DFT results

Compound	Space group	Case	Theory	Remark	Result
Al1 C2 Mo3	P63/mmc	lattice parameters set to Mo3GaC2 values	PET-OMat-S (machine-learned potential)	-	bulk modulus B 206 GPa
Sc2 Se2 Te1	Immm	-	DFT (PBEsol)	doubtful	εs 24.5
Ba1 S4 Ti1	C2/c	biaxially strained by +2% in the (100) plane	DFT (PBEsol)	-	volume per atom 27.4 Å³/atom
Al2 Bi1 Ga3 P4	R3m	-	HSE06 hybrid DFT	-	calculated band gap 0.00 eV
Pd1 Se2 Sn6	P-62m	-	N12	-	volume per atom 24.3 Å³/atom
Al2 Hg1 O4	P-42m	-	QSGW	-	calculated lowest direct band-gap energy E_dir 4.836 eV
Al3 Ca2 Mg1 Ni4	P-4m2	-	DFT (PBEsol)	-	volume per atom 17.0 Å³/atom
Cu2RhCl6	R-3	-	r2SCAN+D3(BJ)	-	near-Fermi-level density of states (DOS, window half-width ≈ 0.2 eV) 0.855 states/eV per atom; spin polarization near the Fermi level -85.82 %; largest on-site spin moment 0.261 Bohr magnetons
Co3 Nb1 Ni2	P4/mmm	-	MACE-MPA-0 (machine-learned potential)	-	formation energy 0.09 eV per atom
ordered Ba5N2Se0.5S1.5	P1	-	SCAN	doubtful: it includes the strain energy of another functional's geometry	formation energy -1.35 eV per atom
ordered PbCd0.5Hg0.5Se2	I-42m	-	HSE06 hybrid DFT	-	me* 0.28 m_e
O6 Ta1 Ti2	P312	-	DFT (PBEsol)	-	net magnetic moment μ 0.08 μB per atom
O9 Sc4 Sr3	R3	-	r2SCAN meta-GGA	-	volume per atom 13.8 Å³/atom
Na2 Te4 Ti1 Zn1	I-4	-	PET-OMat-S (machine-learned potential)	-	formation energy -0.66 eV per atom
Ga2 In4 Se3 Te3	P3m1	biaxially strained by -2.4% in the (0001) plane	vdW-DF	-	calculated lowest direct band-gap energy E_dir 0.742 eV
As1 Na2 O4 Tl1	I-42m	lattice parameters set to Na2TlPO4 values	MS1	-	calculated band gap 3.44 eV
Be3 Mg2 S4 Se1	Imm2	-	PET-OMAD-S (machine-learned potential)	-	VRH shear modulus G 33.72 GPa; polycrystalline Young's modulus (Hill) 87.62 GPa; polycrystalline Poisson's ratio ν (Hill average) 0.299; aggregate compressional wave velocity VP 6.674 km s⁻¹; transverse acoustic velocity vT in polycrystalline form 3.571 km s⁻¹; Debye temperature (elastic) 455.1 K
ordered TaW0.5Mo0.5Se4	P-6m2	-1.6% [11-20] uniaxial strain	HSE06+D3(BJ)	-	near-Fermi-level density of states (DOS, window half-width ≈ 0.4 eV) 0.264 states/eV per atom
ZnGa2GeO6	P-3m1	-	rev-vdW-DF2	-	C44 24.44 GPa; polycrystalline Poisson's ratio ν (Hill average) 0.282
O8 S1 Se1 Te2	Cm	-	DD-r2SCANH	-	calculated band gap 5.05 eV
Hf3 In3 Ir1 Pd1	P-6	biaxially strained by -2% in the (11-20) plane	DFT (PBEsol)	-	near-Fermi-level density of states (DOS, window half-width ≈ 0.2 eV) 0.434 states/eV per atom; average of the two in-plane principal stresses (tension taken as positive) -4.392 GPa
ordered Ta1.5Nb0.5O5	Cm	-	r2SCAN meta-GGA	-	volume per atom 13.9 Å³/atom
Pb3 Se1 Te2	Pmmn	-	DFT (PBEsol)	doubtful	harmonic average of the effective mass of holes over crystal directions 0.107 m_e
AuFeClBr3	P1	-	BLYP	-	largest on-site spin moment 3.611 Bohr magnetons